## Sr(OCN)<sub>2</sub> in Fdd2
DFT-PBE results
net magnetic moment μ: 0.0 Bohr magnetons per atom